First-principles data

PBEsol+SOC run on MoIr2Co (Amm2, orthorhombic) finished: net moment = 0.15 μB/atom
DFT-r2SCAN run on Ti5Mo3 (P4/mmm, tetragonal) finished: volume = 16.3 Å³/atom
DFT-PBEsol run on HgCoC4N4Se4 (I-4, tetragonal), -1.6% biaxial strain in the (001) plane (remark: doubtful: it relaxed to a cell whose proportions differ from the given one's by over 8%) finished: mean electron mass = 2.37 m_e
DFT-PBEsol run on Ga3AlN2As2 (Pm, monoclinic), -1% biaxial strain in the (001) plane finished: density of states within about 0.2 eV of the Fermi level = 0.060 states/eV per atom, energy relative to the unstrained cell = 1.828 meV/atom, mean in-plane stress, positive in tension = -1.727 GPa
DFT-PBEsol run on Ba2PtNi3 (R-3m, rhombohedral), -2% uniaxial strain along [0001] finished: volume = 17.9 Å³/atom
DFT-r2SCAN run on Pt2Al (Pnma, orthorhombic), -1.2% biaxial strain in the (010) plane finished: longest distance from Al to its first shell of neighbours = 2.916 Å, strain normal to the (010) plane = 1.316 %
rSCAN run on TiSi2O6 (C2, monoclinic) finished: hole mass (harmonic mean over directions) = 2.789 m_e
r²SCAN+rVV10 run on Ru2As2TeSe (P-1, triclinic), on the lattice of Fe2As2TeSe (remark: doubtful) finished: hole mass (harmonic mean over directions) = 0.584 m_e
WC run on WMn2Ge (P4/mmm, tetragonal), +0.75% biaxial strain in the (001) plane finished: calculated band gap = 0.00 eV
DFT-HSE06 run on LaRuPb (P4/nmm, tetragonal) finished: bulk modulus = 66 GPa
DFT-HSE06 run on 4H-ZnS (P63mc, hexagonal), +1% biaxial strain in the (11-20) plane finished: onset of strong absorption (10 per μm) = 4.679 eV, reflectance at 589 nm = 15.48 %, refractive index at 589 nm = 2.298, extinction coefficient at 589 nm = 0.000, refractive index at 193 nm = 2.940, extinction coefficient at 193 nm = 1.200; vs experimental value: unstrained ZnS (phase not stated): refractive index = 2.4 (at 532 nm)
DD-r²SCANH run on Na2TaNbO6 (Imm2, orthorhombic) finished: calculated smallest direct gap = 4.204 eV